DFT results

CuGeAsSe (Pca21), temperature: 300 by Boltzmann equation in r2SCAN+rVV10 -> mean lattice thermal conductivity in r2SCAN with dispersion forces at 300 K 7.45 W/(m K), lattice thermal conductivity in its worst direction at 300 K by the Boltzmann equation in r2SCAN 6.98 W/(m K), ratio of the best direction's lattice thermal conductivity to the worst's at 300 K by the Boltzmann equation in r2SCAN 1.16, mean width of the phonons, as a share of their frequency, at 300 K by the Boltzmann equation in r2SCAN 1.70 %, share of the lattice thermal conductivity that is tunnelling between modes at 300 K by the Boltzmann equation in r2SCAN 2.00 %
kesterite-type Cu$_2$ZnSiTe$_4$, temperature: 300 by Boltzmann equation in r2SCAN+rVV10 -> mean lattice thermal conductivity in r2SCAN with dispersion forces at 300 K 8.69 W/(m K), lattice thermal conductivity in its worst direction at 300 K by the Boltzmann equation in r2SCAN 8.44 W/(m K), ratio of the best direction's lattice thermal conductivity to the worst's at 300 K by the Boltzmann equation in r2SCAN 1.04, mean width of the phonons, as a share of their frequency, at 300 K by the Boltzmann equation in r2SCAN 1.08 %, share of the lattice thermal conductivity that is tunnelling between modes at 300 K by the Boltzmann equation in r2SCAN 0.94 %
CuCd$_2$GaTe$_4$ (I$\bar{4}$), temperature: 300 by Boltzmann equation in r2SCAN+rVV10 -> mean lattice thermal conductivity in r2SCAN with dispersion forces at 300 K 4.63 W/(m K), lattice thermal conductivity in its worst direction at 300 K by the Boltzmann equation in r2SCAN 4.33 W/(m K), ratio of the best direction's lattice thermal conductivity to the worst's at 300 K by the Boltzmann equation in r2SCAN 1.11, mean width of the phonons, as a share of their frequency, at 300 K by the Boltzmann equation in r2SCAN 1.80 %, share of the lattice thermal conductivity that is tunnelling between modes at 300 K by the Boltzmann equation in r2SCAN 2.00 %
Tm$_2$SnTe (R$\bar{3}$m), temperature: 300 by Boltzmann equation in r2SCAN+rVV10 (remark: without scattering by electrons; metallic, and in good metals electrons carry most of the heat; the lattice part leaves out scattering by electrons, so may be too high) -> mean lattice thermal conductivity in r2SCAN with dispersion forces at 300 K 9.6 W/(m K), lattice thermal conductivity in its worst direction at 300 K by the Boltzmann equation in r2SCAN 9.45 W/(m K), ratio of the best direction's lattice thermal conductivity to the worst's at 300 K by the Boltzmann equation in r2SCAN 1.02
Cu$_2$BeSiTe$_4$ (I$\bar{4}$), temperature: 300 by Boltzmann equation in r2SCAN+rVV10 -> mean lattice thermal conductivity in r2SCAN with dispersion forces at 300 K 12.6 W/(m K), lattice thermal conductivity in its worst direction at 300 K by the Boltzmann equation in r2SCAN 12.48 W/(m K), ratio of the best direction's lattice thermal conductivity to the worst's at 300 K by the Boltzmann equation in r2SCAN 1.01, mean width of the phonons, as a share of their frequency, at 300 K by the Boltzmann equation in r2SCAN 0.85 %, share of the lattice thermal conductivity that is tunnelling between modes at 300 K by the Boltzmann equation in r2SCAN 0.42 %
ScTe$_2$ (P$\bar{3}$m1), temperature: 300 by Boltzmann equation in r2SCAN+rVV10 (remark: without scattering by electrons; metallic, and in good metals electrons carry most of the heat; the lattice part leaves out scattering by electrons, so may be too high) -> mean lattice thermal conductivity in r2SCAN with dispersion forces at 300 K 4.93 W/(m K), lattice thermal conductivity in its worst direction at 300 K by the Boltzmann equation in r2SCAN 1.46 W/(m K), ratio of the best direction's lattice thermal conductivity to the worst's at 300 K by the Boltzmann equation in r2SCAN 4.55
Cu$_2$CdSnTe$_2$Se$_2$ (C2), temperature: 300 by Boltzmann equation in r2SCAN+rVV10 -> mean lattice thermal conductivity in r2SCAN with dispersion forces at 300 K 3.87 W/(m K), lattice thermal conductivity in its worst direction at 300 K by the Boltzmann equation in r2SCAN 3.43 W/(m K), ratio of the best direction's lattice thermal conductivity to the worst's at 300 K by the Boltzmann equation in r2SCAN 1.21, mean width of the phonons, as a share of their frequency, at 300 K by the Boltzmann equation in r2SCAN 2.70 %, share of the lattice thermal conductivity that is tunnelling between modes at 300 K by the Boltzmann equation in r2SCAN 2.28 %
chalcopyrite AgGaS2 (I-42d), temperature: 300 by Boltzmann equation in r2SCAN+rVV10 -> mean lattice thermal conductivity in r2SCAN with dispersion forces at 300 K 0.97 W/(m K), lattice thermal conductivity in its worst direction at 300 K by the Boltzmann equation in r2SCAN 0.86 W/(m K), ratio of the best direction's lattice thermal conductivity to the worst's at 300 K by the Boltzmann equation in r2SCAN 1.18, mean width of the phonons, as a share of their frequency, at 300 K by the Boltzmann equation in r2SCAN 3.50 %, share of the lattice thermal conductivity that is tunnelling between modes at 300 K by the Boltzmann equation in r2SCAN 13.00 %; vs experimental value: thermal conductivity 0.015 W/(cm K) (chalcopyrite)